First-principles data

r2SCAN meta-GGA gives Li₂ZnIn₂ in P4/m (wavelength: 300, thickness: 10) a CIE b* of 0.00, a C* of 0.00, an integrated solar absorptance A_sol of an optically flat surface of 17 %, a light transmittance τv of a layer of thickness 10 nm under daylight illumination of 18 %, a width of the spectral range with hyperbolic behavior of 0.00 eV and a reflectance difference between polarizations at 300 nm of 4 points.